First-principles data

* Si₀.₅Ge₀.₅(100)-p(2×2) (clean, asymmetric-dimer model), I atom (bonded to Si) of intact adsorbed SiH2I2, areal coverage of 0.82 per square nanometer: HSE06 ΔSCF on r2SCAN+rVV10 geometries (remark: not checked against measurements; one random arrangement of the alloy; at best metastable, as a reacted form is lower; less sure, as electrons probably drifted into a level that the hole pulls down) chemical shift ΔEb of the iodine 3d5/2 binding energy relative to iodine bonded to silicon in SiH₂I₂ vapour -0.94 eV
* reaction Ti(C6H6)2* → Ti(cyclo[CCHCHCHCHCH])(C6H6)* + H* on N/Ti-terminated TiN(100): RPBE//rev-vdW-DF2 (remark: the barrier may be too low, as DFT didn't follow the whole path) transition-state energy relative to the gas-phase reactant 1.44 eV
* reaction Ru(Me-amd)2(CO)2* → Ru(Me-amd)(CO)2* + Me-amd* on Al/Ru-terminated RuAl(110), Me-amd: N,N'-dimethylacetamidinate: optB88-vdW//rev-vdW-DF2 (remark: this method puts whole depositions too far uphill) surface reaction energy ΔE, each adsorbate in its own cell -0.67 eV
* B-O bond cleavage in the borosilicate glass cluster model B(OH)F-OSi(OH)₃ by two HF molecules in aqueous solution, 3 extra explicit H2O, [preassociated etchant] = 1 M, associative mechanism: PBE0-D3(BJ)/SMD//B3LYP-D4 (remark: this method missed its lab check; rough, as its top isn't a saddle; a lower path may exist) Gibbs free energy barrier at 25 °C (largest rise from the reactants or any preceding minimum) 43.1 kJ/mol, log10 of the Eyring rate constant per bond (s⁻¹) at 25 °C and 1 M preassociated etchant 5.2
* interstitial Mn in amorphous HfSiO₄, total cell charge 0, mean over cells of the lowest-energy site: HSE06 on r2SCAN geometries (remark: not checked against measurements; a learned potential made the glass) E_sol vs. isolated Mn atom -1.75 eV
* GeSe in the amorphous state, reaction Ge-Ge + HCl → Ge-Cl + H-Ge of one molecule with one Ge-Ge bond, at one 2.52 Å bond picked as typical, with the attacked Ge bonded to 4 Ge, and the leaving Ge to 2 Se and 2 Ge at angles of 85°, 114° and 120° to the bond: transition-state theory on r2SCAN+rVV10 (remark: not checked against measurements; a learned potential made the glass; other bonds change too; no tunnelling or back reaction) log10 of the pre-exponential factor in s⁻¹ at 900 °C, including the zero-point contribution 13.6
* reaction SiCl4* → SiCl3* + Cl* on Si-terminated MnP-type RhSi(011) (axes b < a < c) precovered with 3.8 CH2CHCH2 per nm², slab cell with a surface area of 1.58 nm²: harmonic transition-state theory on r2SCAN+rVV10//rev-vdW-DF2 (remark: the same calculation in rev-vdW-DF2 missed its lab check on clean surfaces' barriers; counts from the reactant's rearranged layer; the top may be too high, as its layer is in a higher form than the reactant's; the barrier may be too low, as DFT didn't follow the whole path; may be too fast, as any rise to the separated fragments isn't counted) base-10 logarithm of the reaction probability per incident gas molecule at 300 °C, if not blocked by the layer -16.4
* fourth intermediate in the aqueous cleavage of the Si-N bond of Si(NHSiH3)(NH2)2-NHSiH3 (a cluster model of silicon nitride) by two HF, 3 further explicit waters, etchant at 1 mol/L, its parts already together, associative path; at this point: adduct: ωB97M-V/SMD//B3LYP-D4 Si-N Wiberg bond order (bond to the leaving group) 0.49, IAO partial charge of the central Si 1.80 e, leaving N atom charge (IAO) -0.95 e
* interstitial H near the interface of monoclinic ZrO2(001) on amorphous SiO2, 0.7 Å into the amorphous SiO2 from interface 1, bonded to 1 O at charge +1, bonded to 1 Si at charge -1: HISS (remark: one site in one model; shallow levels aren't counted; its depth differs with its charge) equilibrium defect charge state for EF at the monoclinic ZrO₂ VBM 1 e, q_stable (EF at CBM of m-ZrO₂) -1 e
* In-Ga-Zn oxide (amorphous, 1:3:2 metal atomic ratio), Zn atom (neighbours O at 1.91, 1.93 and 2.02 Å; H at 1.82 Å; nearest metal Zn at 3.00 Å; 1.82 Å from the defect) at interstitial H (charge -1; as H on metal; nearest metals Zn at 1.8 Å, In at 2.0 Å, Zn at 2.0 Å, Ga at 3.1 Å and Zn at 3.6 Å): r²SCAN (remark: not checked against measurements; a learned potential made the glass; usually not the lowest form at this charge; includes a lasting rearrangement of the glass; without the cell's charged background, about 0.2 eV higher per unit of positive charge; with the core hole its sign may differ) initial-state contribution to the Zn 1s binding energy shift from the average over Zn atoms in the defect-free film 0.39 eV, ΔEB(Zn 1s, initial state) with respect to the same site in the defect-free cell 0.81 eV
* perovskite-phase CaTiO₃ with Na occupying 1 of the Ca sites and F occupying 1 of the O sites in 8 formula units, lowest-energy ordering sampled, stress-free Pm structure: r2SCAN+rVV10 (remark: not checked against measurements) O weight at the valence band maximum (VBM) 0.95, fractional contribution of titanium to the conduction band edge 0.95
* H₂SO₄ attack on a Ga(OH)₂(H₂O)-OGa(OH)₂(H₂O) cluster representing Ga₂O₃ with Ga–O bond rupture in aqueous medium, via initial addition of the incoming ligand to the metal, 1 M etchant as a preformed complex, 3 added explicit waters: ωB97M-V/SMD//B3LYP-D4 (remark: this method missed its lab check; includes the metal's uptake of water; the metal may hold too few waters; forms with a further bridge, which can be much lower, were left out) electronic energy of the entrance-channel complex relative to the separated-reactant asymptote -155.5 kJ/mol, electronic energy of the Ga–O bond-forming first transition state with respect to the separated reactants -141.1 kJ/mol, electronic energy of the intermediate (bond intact, new non-water ligand on the metal) relative to separated reactants -178.1 kJ/mol, electronic energy ΔEel of the second TS (H transfer with rupture of the Ga–O bond) referenced to the infinitely separated reactants -117.5 kJ/mol, electronic energy of the product complex relative to the isolated reactants -160.4 kJ/mol
* cuprite copper(I) oxide, Cl dopant on an O site, N↑ − N↓ equivalent to 1 μB at q = 0 and 0 μB at q = -1, higher-lying local minimum at q = -1: DD-r2SCAN (remark: it has rearranged away from the named sites; one charge is never the lowest (negative U); such values missed their lab check) PL FWHM (0 K, electron capture, initial charge 0) 0.15 eV, PL band width W(0 K) for hole capture by the -1 state 0.15 eV
* SiO₂/Si(001) stack (structure 3), O atom (bonded to 2 Si at 1.64 to 1.65 Å with an angle of 142°; 2.3 Å from the defect's centre; 0.1 Å into the Si from the interface) at a regular Si-Si bond with added O (charge 0; 1.5 Å into the Si from the interface) in a stack: r2SCAN ΔSCF on HSE06 geometries (remark: atoms' shifts narrowly missed their lab check; one small model of the interface; includes this model's interface dipole) O 1s BE shift (reference: mean peak position inside the amorphous SiO₂, defect absent) -0.98 eV
* vacant O site near the boundary between non-crystalline Al₂O₃ and non-crystalline SiO₂, distance from interface 2 into the amorphous Al₂O₃: 1.2 Å: HSE (remark: one site in one model; the glass itself may hold the carrier; this method missed its lab check) (-1/-2) charge transition level above the VBM of amorphous Al₂O₃ 5.35 eV
* gas-phase WOF₄ + HN(CH₃)₂ ⟶ WO(N(CH₃)₂)F₃ + HF: transition-state theory with Eckart tunneling on r2SCAN-D4//ωB97X-D3(BJ) (remark: the same calculation in ωB97M-V missed its lab check on rates) log10 k at 100 °C (high-pressure limit, k in cm³ molecule⁻¹ s⁻¹) -17.6, log10 k at 200 °C (high-pressure limit, k in cm³ molecule⁻¹ s⁻¹) -16.8, log10 k at 300 °C (high-pressure limit, k in cm³ molecule⁻¹ s⁻¹) -16.3, log10 k at 400 °C (high-pressure limit, k in cm³ molecule⁻¹ s⁻¹) -15.8
* H-covered Si(110) surface, apart from the reacting sites, reaction C2H4(g) → C2H4* (addition to dangling bonds; one C atom bonds to each site) at two top atoms that face each other across a trough (bare Si and bare Si), in-plane supercell area 1.25 nm²: RPBE//r2SCAN+rVV10 (remark: not checked against measurements; one of the step's bonds has already formed) E_ads before reaction (negative = bound) -0.08 eV
* reaction Cu(hfac)(vtms)* → Cu(hfac)* + vtms* on Al-terminated θ-CuAl2(001) precovered with 13.7 H per nm², 1.83 nm² cell, hfac: hexafluoroacetylacetonate, vtms: vinyltrimethylsilane, SiC5H12: harmonic transition-state theory on rev-vdW-DF2 (remark: this method missed its lab check on clean surfaces' barriers; the surface itself rearranges; the layer rearranges into a higher form than its reference, and a lower one may exist; it may split as it lands; the barrier may be far too high, as the path may not begin at the reactant's lowest pose; the saddle has no imaginary mode on a rigid slab; may include a further rebuilding of the surface; may be too fast, as any rise to the separated fragments isn't counted; further bonds break past the saddle) log10(kf/s⁻¹) at 200 °C -1.3, log10(kf/s⁻¹) at 300 °C 1.2, log10(kf/s⁻¹) at 400 °C 2.9
* InGaZnO₄ (amorphous, low density, 5.53 g/cm³), O atom (neighbours Ga at 1.81 Å (which has 4 O), Ga at 1.88 Å (4 O), In at 2.18 Å (4 O); 3.3 Å from the defect) at an O vacancy with one H 2.4 Å away (charge 0; as H on metal; the missing O was bonded to 2 In and 1 Zn; the metals nearest to the vacant site are In at 1.9 Å, In at 2.3 Å, Zn at 2.4 Å, In at 3.2 Å and Zn at 3.3 Å): r²SCAN (remark: not checked against measurements; a learned potential made the glass; this form is never the stable one in HSE06) isotropic hyperfine interaction constant of the ¹⁷O nucleus -58.4 MHz, ¹⁷O hyperfine principal value (smallest in magnitude) -51.7 MHz, ¹⁷O hyperfine principal value (intermediate in magnitude) -51.8 MHz, principal value of A(¹⁷O) with the largest magnitude -71.7 MHz
* (CH₃)₃CNH₂ adsorbed on Rh(111) precovered with 2.5 Me-amd per nm², 1.57 nm² cell, Me-amd: N,N'-dimethylacetamidinate: RPBE//rev-vdW-DF2 (remark: the same calculation in rev-vdW-DF2 missed its lab check on clean surfaces; the clean surface's cell may differ in width) ΔE_ads relative to the clean surface (positive = weaker adsorption) 1.37 eV
* silicon carbodiimide nitride (space group Aea2, #41), Ni in an interstitial position: HSE (remark: a lower state may be missing; this method missed its lab check) maximum stable charge state 2 e
* aluminum nitride, complex formed by a Sc dopant on an Al site and a Ti dopant on an Al site, global-minimum configuration found for each charge state: r²SCAN (remark: not checked against measurements) lowest diagonal component of the elastic dipole tensor in its principal axes, for charge state -1 and a Fermi level at the valence band edge (positive if it swells the crystal) 2.5 eV, P2 (principal elastic dipole components ordered P1 ≤ P2 ≤ P3, positive = expansive), q = -1, EF = E_VBM 25.6 eV, largest elastic dipole eigenvalue at charge -1, Fermi energy at the valence-band maximum (positive if the lattice expands) 26.4 eV
* cubic yttria (space group Ia-3, #206), Ca dopant on an Y site, Y site surrounded by 6 O atoms averaging 2.28 Å away, m_tot(q = 0) = 1 μB, m_tot(q = -1) = 0 μB: HSE (remark: the same atoms are lower as another defect) acceptor level (-/0) above Ev 0.61 eV, acceptor level (-/0) below Ec 5.05 eV
* an interstitial N2 molecule in amorphous In-Ga oxide (In:Ga = 1:1), at a site beside a void where it rests at charge 0 as an N2 molecule, with N bonded to no metal, and N bonded to no metal, Fermi level at the conduction band minimum, against N2 gas: HSE06 (relaxed in HSE06) (remark: a learned potential made the glass; not checked against measurements; without dispersion; one site in one model; includes a lasting rearrangement of the glass) E_form, charge state 0 1.31 eV